First-principles data

Task: estimate the r2SCAN meta-GGA result for a C(i) center in rhombohedral ZrNbC2 [R-3m, No. 166].
Answer: binding energy of one added C atom -3.61 eV, volume that one added C atom takes up 8.2 Å³ and change of the cell's net moment with one C atom added 0.00 μB